First-principles data

| compound | symmetry | system | functional | remark | result |
|---|---|---|---|---|---|
| 2H-MoSe$_{2}$ | - | Te at the Se position (Te$_{\mathrm{Se}}$), with the pure elements as reservoirs | rev-vdW-DF2 with HSE06 band edges | not checked against measurements | ΔH$_{f}$ (E$_{F}$ = E$_{VBM}$ + E$_{g}$/2) 0.72 eV; stable charge state q at midgap E$_{F}$ 0.00 e |
| SiH2CH3 adsorbed on Si-terminated Mo3Si(110) precovered with 3.7 N(CH3)2 per nm² | - | 1.35 nm² cell | rev-vdW-DF2 | the layer rearranges into a higher form than its reference, and a lower one may exist; the search may have missed a lower arrangement of the layer | net QTAIM charge on the adsorbate -0.31 e; change in surface work function after adsorption 0.17 eV; highest harmonic vibrational frequency of the adsorbate 3033 1/cm |
| H adsorbed on clean Rh(100), coverage 7.0 nm⁻² | - | reaction H(g) → H(surface), 1.15 nm² cell | rev-vdW-DF2//r²SCAN+rVV10 | r2SCAN+rVV10 missed its lab check | mean energy change of the reaction on going from zero to this coverage -2.95 eV |
| carbon dangling bond (C on a top-layer Si site, with three C neighbors) near the interface between SiO$_{2}$ and the polar faces of 4H-SiC (model 4) | - | 0.9 Å into the 4H-SiC from interface 1, the Si face, (0001), of 4H-SiC against SiO2, total charge -1, reaction: C-H → bare C + H in a nearby bond | HISS | one path at one site in one model; the bonds that change differ from those named; the products have a lower arrangement; the same calculation in HSE06 missed its lab check | activation energy of the reverse reaction 1.48 eV |
| extra carbon atom in an interstitial position near the Al$_{2}$O$_{3}$/SiC(0001) boundary (4H polytype) | - | 4.4 Å into the amorphous Al2O3 from interface 2, the C face, (000-1), of 4H-SiC against Al2O3, bonded to 1 Al + 2 O at charge +2, bonded to 3 Al + 1 O at charge -2 | HSE | one site in one model; includes a wider rearrangement of the stack; this method missed its lab check | 0/-1 CTL referenced to the VBM of amorphous Al$_{2}$O$_{3}$ 3.89 eV; CTL (0/-1) depth below the a-Al$_{2}$O$_{3}$ CBM 1.55 eV |
| α-cristobalite SiO2(101) with 4.9 single silanols per nm² | - | As atom (in a molecule with no bond to the surface; bonded to 3 C) of intact adsorbed AsEt3, coverage 0.61 per nm² | PBEsol ΔSCF on r²SCAN+rVV10 geometries | not checked against measurements | core-level As 3d5/2 binding-energy shift (relative to As bonded to 3 C in gaseous AsEt3) 0.02 eV |
| clean W(110) surface | - | C atom (bonded to H, O and 2 C) of intact adsorbed AlMe2(OiPr), coverage 0.88 per nm² | r²SCAN on r²SCAN+rVV10 geometries | at best metastable, as a reacted form is lower | Q$_{Bader}$ of C (ground state) 0.50 e; Q$_{Bader}$ of C (final state, incl. core-hole charge) -0.60 e; adsorbate's uptake of Bader electrons in response to core ionisation (overstates the charge transfer) 0.54 |
| bare GaAs(110) | - | etch step *Ga + *AsH2 + HF(g) → *Ga-F + AsH3(g) (HF turning AsH2 into AsH3; once the site has reacted with 2 HF), 1.35 nm² cell | HSE06-D3(BJ)//r²SCAN+rVV10 | not checked against measurements; a better way to the gas may need less | E$_{des}$ of the gaseous product 1.24 eV |
| amorphous indium gallium zinc oxide (In:Ga:Zn = 2:3:1 in atomic ratio) with interstitial hydrogen | - | 174-atom sample no. 6 | r²SCAN + transition-state theory | a learned potential made the glass; the activation energy is too high, to judge by measurements | log10 of the frequency factor D$_{0}$ for diffusion in cm²/s, charge +1, 100–400 °C -1.7 |
| clean Al(111) surface | - | band of the skeletal bend at C bonded to Mo and O (mixed with the skeletal bend at Mo bonded to three Al and five C; the 2nd highest in wavenumber of 4 such; 4 modes per cell) at the reacting site after the step Mo(CO)6 → Mo(CO)5* + CO*, 1.1 nm² cell | r²SCAN+rVV10 | such values missed their lab check in r2SCAN+rVV10; the product may have lower forms | ν̃_harm of the band's lowest-wavenumber component 471 1/cm; harmonic wavenumber of the highest mode in the band 509 1/cm |
| orthorhombic NiSi | #62 | V randomly substituted for Ni, 3.1 per 100 lattice sites, or 6% of the Ni sites, begun with parallel moments, atoms at rest, averaged over directions | LDA + Kubo-Greenwood on PBEsol geometries | - | residual resistivity ρ_↑ of the spin channel parallel to the initial magnetic moments 190 micro-ohm cm; single-spin-channel residual resistivity ρ$_{0}$ (spin antiparallel to the initial magnetisation) 190 micro-ohm cm |
| aqueous species Pd(C$_{2}$HO$_{4}$)(H$_{2}$O)$_{3}$⁺ | - | square planar, singlet, ligand bound by 1 carboxyl O, protonated at carboxyl O; ligand, in any protonation state: oxalate | B3LYP-D4/C-PCM with no outer waters | - | oxygen–hydrogen bond length for the most positive hydrogen 0.975 Å; zero-point vibrational energy 302.4 kJ mol⁻¹; coordination number of the Pd center 4 |